First-principles data

## β-Si3N4(10-10) (4.5 NH2/nm², 4.5 NH/nm²) after Cl substitution of 0.8 NH2/nm², reaction NH2(surface) + HCl(g) → Cl(surface) + NH3(g), 1.32 nm² slab cell
r2SCAN+rVV10 results
remark: not checked against measurements
mean reaction energy between zero coverage and this coverage: -0.37 eV

## Br-substituted H/4H-SiC(0001) (one H atop each outermost Si, 1.0 H per nm² replaced), reaction H(surface) + HBr(g) → Br(surface) + H2(g), 0.98 nm² slab cell
rev-vdW-DF2//r2SCAN+rVV10 results
remark: r2SCAN+rVV10 missed its lab check on metals; on the hexagonally stacked one of this polytype's two terraces
mean reaction energy between zero coverage and this coverage: -0.92 eV

## hydroxyl-terminated MgO(111) slab with 13.1 bridging OH per nm², modified by substituting Br for 13.1 OH per nm², reaction OH(surface) + 1/2 Br2(g) → Br(surface) + 1/2 O2(g) + 1/2 H2(g), 0.92 nm² slab cell
r2SCAN+rVV10 results
remark: not checked against measurements; a rebuilt layer, which a real surface needn't reach
mean reaction energy between zero coverage and this coverage: 2.35 eV

## siloxane-bridged (0001) surface of α-quartz SiO2, initially bare, after substitution of 2 Cl for each of 2.8 O atoms per nm², reaction O(surface) + 2 HCl(g) → 2 Cl(surface) + H2O(g), 1.44 nm² slab cell
r2SCAN+rVV10 results
remark: not checked against measurements; a rebuilt layer, which a real surface needn't reach
mean reaction energy between zero coverage and this coverage: -0.42 eV
mean ΔE_rxn from 1.4 nm⁻² up to this coverage: -0.95 eV

## Au(100) surface carrying 11.9 adsorbed hydrogen atoms per nm², with no termination before adsorption, reaction 1/2 H2(g) → H(surface), 1.34 nm² slab cell
r2SCAN+rVV10 results
remark: this method missed its lab check
mean reaction energy between zero coverage and this coverage: 0.05 eV
mean ΔE_rxn from 8.9 nm⁻² up to this coverage: 0.13 eV

## (1-102)-oriented α-phase Al2O3 (initially adsorbate-free) with 2 F substituted per O removed, at 6.6 O removed per nm², reaction O(surface) + 2 HF(g) → 2 F(surface) + H2O(g), 1.22 nm² slab cell
r2SCAN+rVV10 results
remark: not checked against measurements; a rebuilt layer, which a real surface needn't reach
mean reaction energy between zero coverage and this coverage: -2.25 eV
mean ΔE_rxn from 4.1 nm⁻² up to this coverage: -2.16 eV

## (2×1)-reconstructed Si(100) with one Br on every dimer atom after Br→F exchange of 0.8 per nm², reaction Br(surface) + 1/2 F2(g) → F(surface) + 1/2 Br2(g), 1.18 nm² slab cell
RPBE//r2SCAN+rVV10 results
remark: r2SCAN+rVV10 missed its lab check on metals
mean reaction energy between zero coverage and this coverage: -2.60 eV

## initially bare (100) surface of VN after replacing 6.0 N per nm² with 3 Cl each, reaction N(surface) + 3/2 Cl2(g) → 3 Cl(surface) + 1/2 N2(g), 0.67 nm² slab cell
r2SCAN+rVV10 results
remark: not checked against measurements; a rebuilt layer, which a real surface needn't reach; its electronic state is in doubt
mean reaction energy between zero coverage and this coverage: -4.25 eV

## initially clean SrO-terminated tetragonal SrTiO3(001) slab with 0.8 HBr per square nanometre adsorbed, reaction HBr(g) → HBr(surface, split or whole), 1.21 nm² slab cell
r2SCAN+rVV10 results
remark: not checked against measurements
mean reaction energy between zero coverage and this coverage: -2.87 eV

## pristine CoSi2(111) slab with Si-Co-Si trilayer termination after N adsorption at 8.2 per nm², reaction 1/2 N2(g) → N(surface), 1.10 nm² slab cell
rev-vdW-DF2//r2SCAN+rVV10 results
remark: not checked against measurements; a rebuilt layer, which a real surface needn't reach
mean reaction energy between zero coverage and this coverage: -0.96 eV
mean ΔE_rxn from 3.6 nm⁻² up to this coverage: -1.50 eV

## (2×1)-reconstructed Ge(100) with one H on every dimer atom after H→Br exchange of 6.3 per nm², reaction H(surface) + HBr(g) → Br(surface) + H2(g), 1.28 nm² slab cell
rev-vdW-DF2//r2SCAN+rVV10 results
remark: r2SCAN+rVV10 missed its lab check on metals
mean reaction energy between zero coverage and this coverage: -0.82 eV
mean ΔE_rxn from 4.7 nm⁻² up to this coverage: -0.74 eV

## bare GaAs(110) following oxygen adsorption, 2.2 × 10¹⁴ cm⁻² O added, reaction 1/2 O2(g) → O(surface), 1.35 nm² slab cell
HSE06//r2SCAN+rVV10 results
remark: r2SCAN+rVV10 missed its lab check on metals; a rebuilt layer, which a real surface needn't reach
mean reaction energy between zero coverage and this coverage: -2.36 eV
mean ΔE_rxn from 0.7 nm⁻² up to this coverage: -2.78 eV